{"compound": "GaTaO4", "space_group": "Pnc2", "system": "temperature: 300 K", "method": "DFT (r2SCAN)", "lattice thermal conductivity [W/(m K)]": 6.7, "isotopically pure lattice thermal conductivity [W/(m K)]": 6.7, "lattice thermal conductivity in 100 nm grains [W/(m K)]": 4.4, "lattice thermal diffusivity [mm²/s]": 2.3, "isochoric heat capacity [MJ/(m³ K)]": 2.89, "heat capacity weighted anharmonic linewidth percent of frequency": 2.5}